formula; case; method; remark; result
bare α-Al2O3(0001); F atom (bonded to Cl, and to Al of the surface) of intact adsorbed ClF3, coverage 0.73 per nm²; HSE06 ΔSCF on r2SCAN+rVV10 geometries; "not checked against measurements; at best metastable, as a reacted form is lower; less sure, as electrons probably drifted into a level that the hole pulls down"; core-level F 1s binding-energy shift (relative to F bonded to Cl in gaseous ClF3, 1.71 Å from its heavy neighbour) -0.78 eV
amorphous SiO2 with a surface OH density of 4.1 nm⁻²; "F atom (bonded to B; one of 2 alike) of intact adsorbed BF3, surface coverage 0.69 nm⁻²"; HSE06 ΔSCF on r2SCAN+rVV10 geometries; "not checked against measurements; one small patch, and a learned potential made the glass; the surface is metastable, as it has a lower form; at best metastable, as a reacted form is lower"; core-level F 1s binding-energy shift (relative to F bonded to B in gaseous BF3) -2.58 eV